When Mg3InGaSn3Sb8 (space group P-4) is calculated with DFT-HSE06, the calculated band-gap energy is 0.5 eV.